First-principles data

formula	space group	system	theory	WF [eV]	measured
Au3BiSn2	P21/m, No. 11	(010) surface plane, 6.3 Å film	hybrid DFT (HSE06)	4.49	-
Ni3Sc2Y	-	slab model of the (110) surface, about 9 Å thick, with Hf for the outermost Sc	DFT (r2SCAN)	3.46	-
Al4Ge2La2Rh	I4/mmm, No. 139	(100) surface plane, 4.3 Å film	hybrid DFT (HSE06)	3.59	-
Mo4Sc3	I4/mmm, No. 139	(100) surface plane, 6.3 Å film	AM05	2.98	-
Nb2Te3	C2/m, No. 12	(100) surface plane, 6.2 Å film	DFT (r2SCAN)	4.68	-
NbCoAl	Pnma	(100) surface, 12.1 Å film	DFT (r2SCAN)	4.26	-
Al3CoNi	Imm2, No. 44	(010) surface plane, 5.5 Å film	DFT (PBEsol)	4.49	-
L10 IrTa	-	(110) surface plane, 4.0 Å film	r²SCAN+SOC	4.44	-
elemental chromium (Cr)	Pm-3n, No. 223	(111) surface plane, 6.8 Å film	DFT (PBEsol)	4.20	Cr (Im-3m): work function 4.6 eV (clean surface)
PtRu6	R-3m, No. 166	(0001) surface plane, 15.4 Å film	SCAN+rVV10	5.20	-
NiAgIn2	Imm2	(100) surface, 8.8 Å film	DFT (LDA)	4.33	-
AuPd2	C2/c, No. 15	(001) surface plane, 4.6 Å film	DFT (r2SCAN)	5.40	-